First-principles data

Formula & Space group & System & Theory & Surface energy of the lowest termination of (001) at the N-rich limit [J/m²] & Work function of the lowest termination of (001) at the N-rich limit [eV] \\
\hline
Zr4SiB2N2 & P-6m2 & face: (0 0 1), rich: N & DFT-r2SCAN & 2.07 & 5.06 \\